Computed values

compound; system; functional; remark; ¹¹⁵In Fermi contact hyperfine coupling [MHz]; principal value of A(¹¹⁵In) with the smallest magnitude [MHz]; middle eigenvalue of the In-115 hyperfine matrix (ordered by magnitude) [MHz]; principal ¹¹⁵In hyperfine coupling constant of greatest magnitude [MHz]
a-InGaZnO4 (cooling rate 270 K/ps); "In atom (neighbours O at 2.12, 2.21, 2.22, 2.23, 2.24 and 2.28 Å; nearest metal Ga at 2.92 Å; 3.62 Å from the defect) at interstitial H (charge 0; as H on metal; nearest metals Zn at 1.7 Å, In at 2.1 Å, Ga at 2.7 Å, Zn at 2.8 Å and Ga at 3.0 Å)"; LAK on r2SCAN geometries; "a learned potential made the glass; the structure isn't a minimum in HSE06; the isotropic part lacks core polarization; this form is never the stable one in HSE06"; -38.0; -37.2; -37.9; -38.9